Calculated properties

DFT (PBE) predicts that α-GeTe (space group R3m) has a compression modulus of 32 GPa. As measured, it has a bulk modulus of 49.9 GPa.

r2SCAN meta-GGA predicts that the C(La) defect in a-La2O3 (mean over sites, Fermi level at the valence band's top, against graphite and double hcp La) (remark: the same calculation in HSE06 failed its lab check; a learned potential made the glass) has an E_f (q = +1) of 3.61 eV, an E_f (q = 0) of 6.94 eV and an E_f (q = -1) of 8.79 eV.